First-principles data

Within r2SCAN, monoclinic Cs2Na2MgCd3Sb4 [Cm] is found to have a CsNaCd2Sb2–CsNaMg2Sb2 mixing energy (P-3m1 endmembers as reference) of -1.378 meV per atom.